DFT results

Formula  System  Theory  Remark  Result
interstitial H in amorphous In-W oxide (In:W = 5:1)  165-atom sample no. 1  r2SCAN  a learned potential made the glass; the activation energy is too high, to judge by measurements on In-Ga-Zn oxides  long-range migration enthalpy E$_{m}$ from the ground-state site, q = +1 1.40 eV
V_O defect in amorphous In-Ga-Zn oxide, In/Ga/Zn = 2/1/2  161-atom model no. 1  HSE06 (relaxed in HSE06)  a learned potential made the glass; not checked against measurements; corrected for the glass's own relaxation  long-range migration enthalpy E$_{m}$ from the ground-state site, q = +2 1.59 eV